Within DFT-PBE, bronze-phase TiO2(001) (12.7 Å film) is found to have a mean distance to the closest neighbouring atom of 1.867 Å, a slab thickness between the outermost nuclei of 11.02 Å and a shortest interatomic distance d_min of 1.791 Å.
Mo2Fe(001) in Fmmm, No. 69 (12.9 Å film) was studied in DFT-PBE, where its mean distance to the closest neighbouring atom equals 2.591 Å, its slab thickness between the outermost nuclei equals 10.56 Å and its shortest interatomic distance d_min equals 2.575 Å.